Simulation summary

crystal; space group; case; measured; theory; remark; electron band mass [mₑ]
In₈P₃As₅; P2; -; -; LAK; -; 0.06
CdHfSi₂O₇; C2; -; -; PBEsol; -; 0.48
PbSnSSe; Pm; -3% biaxial strain in the (001) plane; -; rev-vdW-DF2; doubtful: the gap is so narrow that the bands may be inverted; 0.23
GaN; P6₃/mmc; at 1.5 GPa; GaN (wurtzite, P63mc) at ambient pressure: electron mass 0.2 m_e (at band edge); LDA; -; 0.19
Sc₆InN₇; R3̄m; +2.25% uniaxial strain along [11-20]; -; PBE; doubtful: the gap is so narrow that the bands may be inverted; 0.36
AlPb₂NbO₆; Pmm2; -; -; PBEsol; doubtful; 1.06
Cs3BrI2; P4/mmm; +1.5% biaxial strain in the (001) plane, other dimensions held; -; PBEsol; -; 0.29
Sr₂HfSnO₆; P4/m; +1.6% uniaxial strain along [100], other dimensions held; -; PBE; doubtful; 0.37
CdZn₅O₆; Cm; +0.8% biaxial strain in the (100) plane; -; PBE; -; 0.10
Sr₂ZrPbO₆; P4/mmm; -; -; PBEsol; -; 0.30
HgBe3S2Se2; Pmm2; -1% biaxial strain in the (010) plane; -; r2SCAN+SOC; -; 0.30
Zn₇Se₂Te₅; R3m; -2.4% biaxial strain in the (0001) plane; -; revTPSS; -; 0.10